DFT results

Formula & Space group & Case & Functional & Remark & Result \\
\hline
isolated Mn_ad on Pt(111) (biaxial tension, ε = 1.5%) & - & - & transition-state theory on RPBE with PBEsol's prefactor & not checked against measurements & adatom hop rate per path along the easy diffusion direction at 25 °C 1.3e+10 s⁻¹; adatom hop rate per path along the easy diffusion direction at 100 °C 3.8e+10 s⁻¹; adatom hop rate per path along the easy diffusion direction at 250 °C 1.3e+11 s⁻¹ \\
third transition state in the aqueous oxidation of the Ge-Ge bond of Ge(OH)F2-GeH3 (a cluster model of germanium) by H2O2 & - & 3 further explicit waters, etchant at 1 mol/L, multistep oxidation; at this point: Ge-O forms, O-O breaks and 3 H transfers & B3LYP-D4/C-PCM & - & Ge-Ge bond distance (bond to the leaving group) 4.826 angstrom; magnitude of the imaginary vibrational frequency 500 1/cm; incipient Ge–O bond length 2.409 angstrom; angle between the forming bond and the leaving-group bond 24 ° \\
bare (010) surface of NiSi (space group Pnma, b < a and b < c) & - & surface Ni atom (bonded to 4 Si, and to Cl of the adsorbate; 0.2 Å above the adsorbate-free surface's top heavy atom) beside intact adsorbed AlMeCl2, coverage 0.89 × 10¹⁴ cm⁻² & r2SCAN ΔSCF on r2SCAN+rVV10 geometries & its lab check passed, but had no case like this; the thin slab distorts; the surface is metastable, as it has a lower form; at best metastable, as a reacted form is lower & Ni 2p3/2 chemical shift referenced to the substrate's own Ni 2p3/2 line -0.85 eV; initial-state Ni 2p3/2 chemical shift referenced to the substrate signal -0.83 eV; final-state relaxation term in BE(Ni 2p3/2) − BE(substrate Ni 2p3/2) -0.02 eV \\
second transition state in the aqueous cleavage of the Si-O bond of Si(OSi(OH)3)2(OH)-OSi(OH)3 (a cluster model of SiO2) by water (helped by H3PO4) & - & 3 further explicit waters, etchant at 1 mol/L, associative path; at this point: H transfer & B3LYP-D4/C-PCM & - & r(Si–O_leaving) 1.812 angstrom; magnitude of the imaginary vibrational frequency 613 1/cm \\
hydroxylated w-ZnO(0001) with a bridging OH coverage of 5.6 nm⁻² & - & Sn atom (in C7H19N2Sn; bonded to 2 N and C, and to 2 O of the surface) of the adsorbed product of the step O-H* + Sn(iPr)(NMe2)3 → O-Sn(iPr)(NMe2)2* + HNMe2, coverage 0.92 × 10¹⁴ cm⁻² & PBEsol ΔSCF on r2SCAN+rVV10 geometries & its lab check passed, but had no case like this; the slab has an unscreened polarization field; the slab's own field lowers the top's lines by roughly 0.2 eV against the substrate's; its calibration, in a metal, may not carry over; the product may have lower forms & EB(Sn 3d5/2) (adsorbate-free surface E_vac = 0, calibrated to one experimental line) 489.29 eV \\
alpha-Al2O3 & - & zinc incorporated on the aluminum sublattice neighboring carbon incorporated on the aluminum sublattice, charge -1, spin 1/2, about C1 symmetry, nucleus: Al with 6 O at 1.75 to 2.06 Å, 3.1 Å from the atom with the most spin & r2SCAN on HSE06 geometries & - & ²⁷Al quadrupolar coupling constant -7.64 MHz; Voronoi atomic spin population ρ 0.010 electrons \\
single Re adatom on monolayer h-BN & - & not reacted with the substrate & rev-vdW-DF2 & the same calculation in r2SCAN+rVV10 missed its lab check & energy gain on adsorption of an isolated atom, E(slab) + E(free atom) − E(adatom/slab) 0.19 eV \\
amorphous In-Ga oxide (In:Ga = 2:1) & - & O atom (bonded to 3 In and 1 Ga; 3.19 Å from the defect) at an O vacancy (charge +2; the missing O was bonded to 2 In and 1 Ga; nearest metals In at 2.0 Å, In at 2.1 Å, Ga at 2.4 Å, In at 2.9 Å and Ga at 3.4 Å) & LAK on r2SCAN geometries & such values missed their lab check; a learned potential made the glass; includes a lasting rearrangement of the glass & nuclear quadrupole coupling constant C_Q of ¹⁷O -3.18 MHz \\
GaAl3P4 & P-43m & vanadium (V, which isn't a vacancy) on Ga's site, an ordered alloy & DD-RSH-CAM & this method missed its lab check on levels & full width at half maximum of the emission band at room temperature for hole capture at charge -1 0.28 eV \\
wurtzite GaN co-doped with Zn (12.5% of cation sites) and Ge (12.5% of cation sites) & - & stress-free, one Ga36Zn6Ge6N48 SQS, most favourable unconstrained ferroelectric reversal path identified in a cell of 48 f.u. & HSE06 on r2SCAN+rVV10 geometries & - & computed bandgap energy (at the transition state) 2.27 eV \\
rhombohedral GaInZnO4 & No. 160 & scandium incorporated on the zinc sublattice, modeled as ordered, q = +1 defects at 1E20/cm³, no phonon scattering by electrons or holes & r2SCAN + T-matrix and Boltzmann transport & this method missed its lab check on dopants that give free carriers; the defect's scattering is probably a little low; the real, disordered material conducts heat much less well & κL ∥ c at room temperature 16.8 W/m-K \\
TS2, oxidation of Si-Ge by H2SO5 in water, cluster SiH(GeH3)(OH)-GeH3 (model of SiGe) & - & 3 further explicit waters, etchant at 1 mol/L, its parts already together, multistep oxidation; at this point: H transfer & B3LYP-D4/C-PCM & - & r(Si–Ge_leaving) 2.396 angstrom; magnitude of the imaginary vibrational frequency 106 1/cm \\
rutile TiO2 & No. 136 & tungsten incorporated on the titanium sublattice, charge 0, spin 1, about Cs symmetry, nucleus: Ti with 6 O at 1.93 to 2.00 Å, 3.56 Å from the atom with the most spin & r2SCAN on HSE06 geometries & hardly checked against measurements for such a metal; much of the isotropic part may be the PAW potential's error; the orbital term is left out, and may be large; in a test radical the isotropic part was over 25% off the all-electron value & ⁴⁷Ti isotropic hyperfine coupling constant -6.34 MHz \\
Ge & - & vacancy neighboring a substitutional nitrogen dopant, C_3v configuration in the -3 charge state, lattice constants fixed at measured values & GGA-PBEsol & - & ⟨d(N–Ge)⟩ (defect N, 3 neighbors, 64-site cell, 1 k-point) 1.959 angstrom \\
α-cristobalite SiO2(101) with 4.9 Si-CH3 per nm² & - & band of the umbrella of CH3 bonded to Si (8 modes per cell), cell area 1.6 nm² & r2SCAN+rVV10 & such values missed their lab check in r2SCAN+rVV10 & harmonic vibrational frequency of the band's lowest mode 1264 1/cm; ω_harm (highest mode of the band) 1284 1/cm; harmonic vibrational frequency for an electric field normal to the surface 1284 1/cm; harmonic wavenumber for an electric field parallel to the surface 1264 1/cm \\
ZnS (wurtzite), Mg content 41.7% of cation sites & - & stress-free, Zn28Mg20S48 SQS supercell, one configuration & r²SCAN & not checked against measurements & longitudinal bulk acoustic wave velocity along the c axis, open circuit 6.19 km s⁻¹ \\
excess Rh atom in non-crystalline Nb2O5 & - & net charge +3, mean of per-cell minimum-energy sites & r²SCAN & this method missed its lab check; a learned potential made the glass & shortest Rh–X distance (X = any atom) 1.92 angstrom \\
AlAs & F-43m & under a constant hydrostatic pressure of 8 GPa, in tension along [111], other stresses relaxed, stress and strain counted from the hydrostatic state & r²SCAN & - & minimum acoustic wave modulus ρv_min² (20% strain in tension) 12.7 GPa \\
reaction Ru(acac)2(CO)2* → Ru(acac)2(CO)* + CO* on Ru(0001) precovered with 3.8 NH per nm² & - & 1.59 nm² cell, acac: acetylacetonate & rev-vdW-DF2 & - & length of the breaking Ru-C bond in the transition state 2.69 angstrom; absolute value of the transition-state imaginary frequency, frozen slab 68 1/cm; net Bader charge of the adsorbate at the transition state -1.22 e; ΔE_ZPE‡ for the forward reaction 0.01 eV \\
amorphous Si2N2O & - & reaction Si-O + CH3OH → Si-OCH3 + H-O of one molecule with one Si-O bond, at one 1.64 Å bond picked as typical, with the attacked Si bonded to 1 O and 3 N, and the leaving O to 2 Si at an angle of 114° to the bond & transition-state theory on r2SCAN+rVV10 & not checked against measurements; a learned potential made the glass; other bonds change too; may be several orders of magnitude too high; includes the molecule's move from another atom, where it may react more easily; the attacked bond doesn't fully break; a higher saddle may lie on the way; no tunnelling or back reaction & log10 of the first-order rate constant in s⁻¹ at 25 °C for a molecule adjacent to the bond -15.2 \\
clean monoclinic ZrO2 (-111) surface & - & reaction ZnEt2 → ZnEt* + Et* (dissociative adsorption), 1.33 nm² supercell & HSE06-D3(BJ)//r2SCAN+rVV10 & the saddle may be that of another motion & computed band gap Eg of the thin slab with surface states at the transition-state geometry 3.51 eV \\
initially bare Al(111), then modified (added F: 29.0 per nm²) & - & recoil ejection of F from the surface, kick along the outward normal to the F atom, which has 2 F-Al bonds to the surface and is outermost, 0.83 nm² cell at 0 K & r2SCAN molecular dynamics & not checked against measurements; the fragment may still share charge with the slab where its flight was stopped & est. post-escape outward K.E. of F (recoil energy 10.41 eV) 0.12 eV \\
amorphous ternary oxide containing indium and zinc in a mole ratio of 1 to 2 & - & O atom (bonded to 2 In and 1 Zn; to 2 In and 2 Zn without the defect; 1.82 Å from the defect) at interstitial H (charge +1; as a hydroxyl; nearest metals Zn at 2.3 Å, In at 2.5 Å, In at 2.6 Å, In at 2.8 Å and In at 2.9 Å) & r²SCAN & not checked against measurements; a learned potential made the glass; without the cell's charged background, about 0.2 eV higher per unit of positive charge; with the core hole its sign may differ & initial-state O 1s binding energy relative to the average for oxygen in the defect-free film -0.23 eV; defect-induced initial-state shift in the O 1s binding energy of the same atom -0.02 eV \\
2H-WSe2 & P63/mmc & N on Se's site next to a vacancy of Se, 2H polytype, at the measured lattice, charge -1, C1 symmetry, local vibrational mode: the highest of 4 & GGA-PBEsol & the ground state's spin is unsure & ν_harm 598 1/cm \\
C & Fd-3m & Fe on C's site, in its lowest form at each charge & r²SCAN & one charge would lose its carrier to a band & transition level ε(+/0) measured from the VBM -0.07 eV; rate of change with pressure of ET − EV for the (+1/0) level -2 meV/GPa; pressure coefficient of the (+1/0) transition level relative to the conduction band, as depth below the CBM 7 meV/GPa \\
HF2⁻ + NH4⁺ cleavage of the Si-O bond, borosilicate glass cluster model Si(OH)3-OB(OH)2, in water & - & 3 additional explicit water molecules, 1 M preassociated etchant, associative pathway & ωB97M-V/SMD//B3LYP-D4 & this method missed its lab check & ΔG‡ at 25 °C (maximum rise in G from the reactants or any prior minimum) 37.7 kJ mol⁻¹; log10 of the reaction rate per bond in 1/s from the Eyring equation at 25 °C with the preassociated etchant complex at 1 M 6.2 \\
reactant complex of the gas-phase abstraction Cu(dmap)2 + CH3 → Cu(CH3N(CH3)CHCH(CH3)O)(dmap) + CH4 & - & singlet; dmap: 1-dimethylamino-2-propoxide & ωB97X-D3(BJ) & - & C–H distance (bond broken in the reaction) 1.10 angstrom; Mayer bond order of the C–H bond broken in the reaction 0.90; C-H internuclear distance for the bond formed in going from reactants to products 2.59 angstrom; Mayer bond order of the new C–H bond made by the reaction 0.00 \\
a bilayer of SnSSe (Se-Sn-S from the bottom) on ZrS2 in AbC AcB stacking & - & sites lettered from the bottom, anions in capitals, strained to a common lattice & HSE06-D3(BJ) on r2SCAN+rVV10 geometries & not checked against measurements & electrostatic potential offset between vacuum plateaus (top minus bottom) -282.9 mV \\
tetragonal WSi2 & No. 139 & osmium incorporated on the silicon sublattice & r²SCAN & - & q_Bader(Os) -0.85 e; atomic magnetic moment of osmium 0 μB; relaxation volume ΔV_rel 6.3 Å3; d_min(Os-W) 2.46 angstrom; d_min(Os-Si) 2.52 angstrom \\
surface step NH2* + O* → NH* + OH* on the Al/Cu-terminated (001) surface of η2-CuAl, indexed with b < c < a & - & - & r2SCAN+rVV10//rev-vdW-DF2 & the same calculation in rev-vdW-DF2 missed its lab check & activation energy relative to the separately adsorbed reactants 1.00 eV \\
amorphous In-Ga-Zn-O (In:Ga:Zn = 2:1:3) & - & 12 O atoms (those within 4 Å of the defect) at an O vacancy (charge 0; the missing O was bonded to 1 In, 1 Ga and 1 Zn; nearest metals Ga at 1.7 Å, Zn at 1.7 Å, In at 2.2 Å, In at 3.0 Å and Zn at 3.3 Å) & r²SCAN & not checked against measurements; a learned potential made the glass & mean initial-state O 1s core-level shift (CLS) in binding energy vs. the same atoms without the defect 0.03 eV \\
gas-phase protolysis NiCp2 + CH3SH → Ni(CH3S)Cp + CpH & - & - & ωB97X-D3(BJ) & - & entropy of activation at 298 K and 1 bar relative to the separated reactants on the triplet path -146.2 J/(mol K); ZPE correction to ΔH‡ (triplet surface, relative to separated reactants) -5.0 kJ mol⁻¹ \\